According to DFT-HSE06, La on Hf's site next to interstitial H in HfO2 (Pca21) (charge +1, spin 1/2, about C1 symmetry, nucleus: Hf with 7 O at 2.02 to 2.24 Å, 2.11 Å from the atom with the most spin) (remark: a lower, rearranged state exists; the electron may be partly the host's own; the isotropic part lacks core polarization) has an isotropic ¹⁷⁷Hf hyperfine coupling a of -25.4 MHz and an axial ¹⁷⁷Hf hyperfine coupling b (A∥ = a + 2b) of -0.94 MHz.